When V_O-mediated F_O diffusion in O₂Sn (rutile, charge state +1) is calculated with r²SCAN (remark: The lowest form has the vacancy as far from the guest as the definition allows, so they may repel, and be kept together only by the definition; In r2SCAN, at the highest saddle, a mostly filled level lies 0.13 eV above the host's conduction edge, so with that method's gap the defect may not hold this charge there; this method missed its lab check), the migration barrier (in all three dimensions) is 2.57 eV.
We ran RPA+ on HSE06's orbitals on Hfᵢ migration in CdTe (zinc-blende, charge state +4) (remark: this method missed its lab check) and found that its migration barrier (in all three dimensions) is 1.85 eV.
When magnesium vacancy migration in MgS (rock-salt, charge state -2) is calculated with HSE (remark: not checked against measurements), the migration barrier (one hop, over the shortest distance, 3.68 Å) is 1.15 eV.
When V_Si-mediated As_Si diffusion in CSi (4H, charge state -2, unpaired electrons: 1) is calculated with HSE (remark: this method missed its lab check), the migration barrier (within the (0 0 1) plane) is 3.01 eV.
We ran RPA+ on r2SCAN's orbitals on Hfᵢ migration in BN (zinc-blende, charge state +2) (remark: this method missed its lab check) and found that its migration barrier (in all three dimensions) is 3.80 eV.
When V_Si-mediated O_Si diffusion in Si (diamond-cubic, charge state -1, unpaired electrons: 1) is calculated with HSE (remark: The program warned of excitonic_instability at the lowest form or on the highest hop, so an electronic state may not be the lowest; In HSE06 the form with 3 unpaired electrons is 0.09 eV lower, and its own barrier is 2.28 eV; this method missed its lab check), the migration barrier (in all three dimensions) is 1.78 eV.
When Arᵢ migration in HfO₄Zr (ordered ferroelectric, charge state 0) is calculated with RPA+ on HSE06's orbitals (remark: r2SCAN's barrier changed by -0.35 eV from the smaller supercell to the larger, so it may not be converged in the cell's size; r2SCAN's value in the smaller cell, where this and the later corrections are taken, differs from the larger cell's by 0.34 eV; this method missed its lab check), the migration barrier (along [0 0 1]) is 1.54 eV.
When Brᵢ migration in HfO₂ (polar orthorhombic, charge state +1) is calculated with HSE (remark: this method missed its lab check), the migration barrier (along [1 0 0]) is 1.30 eV.
We ran r²SCAN on oxygen vacancy migration in O₂Ti (rutile, charge state +2) (remark: In 72 sites r2SCAN's value is 1.66 eV, so it may not be converged with the cell's size; not checked against measurements) and found that its migration barrier (one hop, over the third shortest distance, 2.95 Å) is 1.88 eV.
We ran r²SCAN on Geᵢ migration in As₂GaIn (ordered zinc-blende, charge state +2) and found that its migration barrier (within the (0 0 1) plane) is 1.03 eV.
We ran r²SCAN on Cᵢ migration in GeO₂ in P4₂/mnm, tetragonal (rutile, charge state +2) and found that its migration barrier (in all three dimensions) is 3.16 eV.
When Fe migration by the interstitial mechanism in Al2O3 (θ-phase, charge +3, unpaired electrons: 5) is calculated with r²SCAN (remark: this method missed its lab check), the migration barrier (along [0 1 0]) is 0.63 eV.
When As migration by the vacancy mechanism in GaP in F-43m (zinc-blende, on P's site, paired with a vacancy of P, charge +1) is calculated with HSE, the migration barrier (in all three dimensions) is 2.88 eV and the top of the highest hop in which the guest moves is 2.52 eV.
We ran r²SCAN on Laᵢ migration in GaInO₄Zn in P2/m, monoclinic (ordered crystalline, charge state +3) (remark: In r2SCAN another form that isn't compact lies up to 0.5 eV below the one that the barrier counts from) and found that its migration barrier (along [0 1 0]) is 2.02 eV, its upper bound on the migration barrier (within the (1 0 -1) plane) is 2.49 eV and its upper bound on the migration barrier (in all three dimensions) is 2.70 eV.
We ran HSE on Kᵢ migration in N₂OSi₂ in Cmc2₁, orthorhombic (orthorhombic, charge state +1) and found that its migration barrier (along [0 0 1]) is 0.90 eV.
We ran r²SCAN on Ca migration by the vacancy mechanism in GaAs in F-43m (zinc-blende, on Ga's site, paired with a vacancy of Ga, charge -4) (remark: The guest and the vacancy have formal charges of one sign, so they may repel, and be kept together only by the definition; The r2SCAN search in 216 sites also met a path whose top is at only about 1.9 eV; The lowest form's or the saddle's largest moves, in the smaller cell and then in HSE06, add up to over 0.8 Å, so HSE06's value is less sure) and found that its migration barrier (in all three dimensions) is 2.14 eV.